AuCu$_2$VSe$_4$ in P$\bar{4}$2m
functional: mBJ
hole effective mass m$_h$* harmonically averaged over directions: 0.616 mₑ

Al3P2As in P3m1
functional: r²SCAN
hole effective mass m$_h$* harmonically averaged over directions: 0.335 mₑ

Ba$_3$Sr$_2$CaSi$_2$Cl$_4$ in C2
functional: HSE06
hole effective mass m$_h$* harmonically averaged over directions: 0.417 mₑ
energy relative to the composition-weighted average of Ba$_2$SrSiCl$_2$ and SrCa$_2$SiCl$_2$ in their Immm forms: 2.914 meV/atom

Ag$_3$LiS$_2$ in R$\bar{3}$m
functional: SCAN+rVV10
hole effective mass m$_h$* harmonically averaged over directions: 1.320 mₑ